Simulation summary

We ran r2SCAN+rVV10 on BiAlO3 in Pcca and found that its total magnetic moment per atom is 0.00 μ_B/atom.
When HfZn2Al in P4/mmm is calculated with DFT (r2SCAN), the density is 8.66 g/cm^3, the energy relative to competing phases is -10 meV atom⁻¹, the cohesive energy of the solid is 3.58 eV per atom and the total DOS at the Fermi energy is 0.27 per eV per atom.
We ran RPBE on the (010) surface of HfTa2C3 in Immm and found that its RPBE E_ad(CO) is -0.58 eV.
We ran DFT (r2SCAN) on Ca2AuZn5 in Cmcm and found that its density is 6.41 g/cm^3, its energy relative to competing phases is 28 meV atom⁻¹, its cohesive energy of the solid is 2.25 eV per atom and its total DOS at the Fermi energy is 0.43 per eV per atom.
We ran r2SCAN+rVV10 on GaAlSb2 in P-4m2 and found that its density is 4.90 g/cm^3, its energy relative to competing phases is 4 meV atom⁻¹ and its cohesive energy of the solid is 3.31 eV per atom.
We ran r2SCAN+rVV10 on a (11-1) slab of AgCuIn2Te2Se2 in C2 (remark: perhaps lowered by a distortion) and found that its surface energy σ is 0.43 J/m^2.
We ran DFT (r2SCAN) on a (101) slab of Sr4SnN4 in P-1 and found that its surface energy σ is 0.82 J/m^2.
We ran DFT (r2SCAN) on Ca2AlSnSi2O9F in P1 and found that its density is 4.00 g/cm^3, its energy relative to competing phases is 40 meV atom⁻¹ and its cohesive energy of the solid is 5.99 eV per atom.
When the (011) surface of Ba3SnO5 in Amm2 is calculated with DFT (r2SCAN), the surface energy σ is 0.88 J/m^2.
When CsFeAs in P4/nmm is calculated with r2SCAN+rVV10, the cell volume per atom is 26.6 Å^3/atom.
When La3Mg4Rh4 in Immm is calculated with DFT (r2SCAN), the theoretical energy band gap is 0.00 eV.
When Fe2Zn5 in C2/m is calculated with DFT (r2SCAN), the maximum local moment m_max is 2.69 Bohr magnetons, the spontaneous magnetization is 0.63 T and the absolute value of the spin polarization at E_F is 8 %.
When a (111) slab of Sc2Ni21B6 in Fm-3m is calculated with RPBE, the hydrogen adsorption energy calculated with the RPBE functional is -0.56 eV, the RPBE E_ad(CH3) is 0.56 eV and the RPBE adsorption energy of H relative to that of CH3 is -1.12 eV.
We ran r2SCAN+rVV10 on ZnSiSb2 in I-42d and found that its K_0 is 60 GPa.
When a (10-10) slab of HfN in P6_3/mmc is calculated with the study of adsorption in HSE06+D4 (starting from r2SCAN's structures), the ΔE_ads of O (HSE06-D4) is -2.59 eV.
We ran r2SCAN+rVV10 on a (112) slab of Cu7Au in P4/mmm and found that its vacuum work function is 4.95 eV.
We ran DFT (r2SCAN) on Y11Al20MoO48 in F222 and found that its total magnetic moment per atom is 0.04 μ_B/atom.
When CaLa3Fe4O12 in Pm is calculated with DFT (r2SCAN), the total magnetic moment per atom is 0.00 μ_B/atom.
We ran r2SCAN+U+rVV10 on a (100) slab of BiNiO(AsO4) in P-1 and found that its electron affinity at the semilocal level is 2.51 eV and its IE (semilocal DFT) is 6.05 eV.
We ran DFT (r2SCAN) on Rb2AgPS4 in P-1 and found that its modulus of rigidity is 9 GPa and its E is 24 GPa.
We ran DFT (r2SCAN) on interstitial Cu in MnGeN2 in Pna21 (remark: with the framework broken) and found that its Cu binding energy (one added atom) is -4.25 eV.
We ran DFT (r2SCAN) on Sr2VCl6 in P321 and found that its enthalpy of formation is -2.43 eV per atom.
We ran DFT (r2SCAN) on a (101) slab of CaPtGe2 in Immm and found that its surface energy σ is 0.98 J/m^2.
When Cd11Zn4ZrTe16 in I-42m is calculated with r2SCAN+rVV10, the K_0 is 44 GPa.